Simulation summary

YB4 (yttrium tetraboride) (P4/mbm) / LAK (remark: doubtful: it includes the strain energy of another functional's geometry) / energy of formation -0.62 eV/atom; vs expt.: formation enthalpy = -261.7 kJ/mol (UB4 type, 298 K, reaction calorimetry with Pt)
GaCuSeTe (I4mm) / DFT (LDA) / energy of formation -0.10 eV/atom
Ga2InAsSb2 (I-4m2) / DFT-PBE / energy of formation -0.17 eV/atom
CsCl-type MgPd (Pm-3m) / DFT (LDA) / energy of formation -0.73 eV/atom
L12 NbZn3 (Pm-3m) / PET-OMat-S (machine-learned potential) / energy of formation -0.17 eV/atom
GaBAsSb (R3m) / DFT-PBEsol / energy of formation 0.07 eV/atom
Al5CuMoW (P4/mmm) / SevenNet-0 (machine-learned potential) / energy of formation -0.22 eV/atom
B2 iron monosilicide / vdW-DF / energy of formation -0.20 eV/atom; vs expt.: FeSi (P213): formation enthalpy = -18.38 kcal/mol (298 K)
wurtzite indium monoantimonide (P63mc) / revTPSS (remark: doubtful: it includes the strain energy of another functional's geometry) / energy of formation -0.02 eV/atom; vs expt.: InSb (F-43m): formation enthalpy = -30.5 kJ/mol (298.15 K)
Sn2OF2 (C2/m) / r2SCAN+rVV10 / energy of formation -2.06 eV/atom
TlAs (Pm-3m) / DFT (r2SCAN) / energy of formation 0.36 eV/atom
HgMg2SeTe2 (I-4m2) / PET-OMAD-S (machine-learned potential) / energy of formation -0.70 eV/atom
PbMoCSn (Pmm2) / DFT-PBE / energy of formation 0.78 eV/atom
PbZnSSe (P3m1) / vdW-DF2 / energy of formation -0.70 eV/atom
Ti3HfSi4 (P21/m), ordering with P21/m symmetry, 30% of pairs unlike / MS2 (remark: doubtful: it includes the strain energy of another functional's geometry) / energy of formation -0.69 eV/atom
YSbSe3 (Immm) / MACE-MPA-0 (machine-learned potential) (remark: doubtful: it relaxed to a cell whose proportions differ from the given one's by over 8%) / energy of formation -0.82 eV/atom